DFT results

| crystal | space group | system | method | remark | specific surface energy [J m⁻²] |
|---|---|---|---|---|---|
| Ru2Si3WZr3 | Amm2 | (010) slab, t_film = 11.9 Å | BLYP | doubtful: it includes the strain energy of another functional's geometry | 2.0 |